Computed values

| Formula | Symmetry | System | Theory | Remark | Magnetization M [μB/atom] |
|---|---|---|---|---|---|
| intermetallic Fe₂PdNi | No. 123 | +3% biaxial strain parallel to (001) | vdW-DF-C09 | - | 1.65 |
| Fe2CoNi2 | I4mm | - | rSCAN | - | 1.74 |
| body-centered cubic titanium | - | - | LAK | - | 1.54 |
| Ag2Mn2Si2O7 | Ama2 | - | PBE+U | - | 0.00 |
| CrGe₂S₃ | No. 71 | uniaxial strain ∥ [001]: -2.4% | LDA | - | 0.67 |
| barium manganese antimonide (BaMnSb₂) | No. 139 | +1.2% biaxial strain parallel to (001) | PBE | not the ground state | 1.05 |
| hafnium titanium vanadium oxide (HfTi₂VO₈) | No. 3 | +1.6% biaxial strain parallel to (010) | HSE06 | - | 0.08 |
| intermetallic RuNiCu₂ | No. 123 | - | PBEsol | - | 0.38 |
| PtReS₃Se | No. 156 | - | PBE+D3(BJ) | - | 0.03 |
| sodium iron vanadium fluoride (Na₂FeVF₇) | No. 46 | - | r2SCAN | - | 0.18 |
| Mn2SeTe | P3m1 | - | r2SCAN+rVV10 | not the ground state | 2.50 |
| rhenium manganese indium carbide (Re₃Mn₃In₂C₂) | No. 99 | +1% biaxial strain parallel to (110) | PBEsol | not the ground state | 0.70 |
| CoNiGe2 | Pmm2 | - | PBE | - | 0.10 |
| C₂Li₂MnO₆ | No. 14 | - | r2SCAN | - | 0.00 |
| Ag₄FeO₆Sb | No. 15 | - | PBE+U | - | 0.00 |
| GdLaO₂S | No. 156 | +3% axial strain along [112̄0] at fixed cross-section | PBE | - | 1.40 |
| barium lanthanum ruthenium oxide (Ba₂LaRuO₆) | No. 148 | P = 10 GPa | PBE0@PBE | - | 0.30 |
| RhCo | R-3m | - | r2SCAN | - | 1.39 |
| MnN₂O₆ | No. 205 | - | PBEsol | - | 0.56 |
| cerium silver copper germanide (CeAgCuGe₂) | No. 119 | - | PBE | - | 0.14 |
| intermetallic Fe₃Co₂Pd | No. 164 | - | r2SCAN | - | 2.19 |
| intermetallic CrOsHgZn | No. 99 | P = 8 GPa | PBE | - | 0.78 |
| cubic chromium(III) nitride | - | uniaxial strain ∥ [111]: -2% | r2SCAN | not the ground state | 1.45 |
| manganese silicide (Mn₂Si₅) | No. 123 | - | PBE | - | 0.13 |